CaY2Al6 (I4_1/amd, tetragonal) (compare: mixture) was studied in RPBE, where its V_RPBE equals 21.16 Å3/atom and its RPBE enthalpy of formation ΔH_f at 0 K equals -0.443 eV per atom.

Within RPBE, B20 CoSi (P213) (compare: mixture) is found to have a V_RPBE of 11.08 Å3/atom and a RPBE enthalpy of formation ΔH_f at 0 K of -0.549 eV per atom. Measurements on it find a formation enthalpy of -100 kJ/mol (298 K).